Calculated properties

rhombohedral ordered PbS0.6Te0.4 [No. 166]
functional: GGA-PBEsol
calculated band gap Eg: 0.37 eV

hexagonal TaVN2 [No. 187], 6 GPa
functional: AM05
calculated band gap Eg: 0.00 eV

rhombohedral LaLuAl2O6 [No. 155], (0001) plane strained biaxially by +1.2%
functional: GGA-PBEsol
calculated band gap Eg: 4.85 eV

rhombohedral Na2BiNbO6 [No. 146]
functional: HSE06@PBE
calculated band gap Eg: 2.73 eV

orthorhombic ordered In0.5Ga0.25Al0.25N [No. 42]
functional: B3LYP
calculated band gap Eg: 2.32 eV

orthorhombic ordered ZrGe0.5Si0.5O4 [No. 65]
functional: GGA-PBE
calculated band gap Eg: 1.35 eV

cubic Mg4ZrN4 [No. 215]
functional: TPSS
calculated band gap Eg: 2.45 eV

trigonal ordered Si0.5Ge0.5 [No. 156]
functional: HSE
calculated band gap Eg: 1.07 eV
experimental value: Si0.5Ge0.5 (alloy, amorphous): optical gap = 1.43 eV (film, hydrogenated a-Si,Ge:H, about 50 at.% Ge, magnetron sputtered, Tauc plot)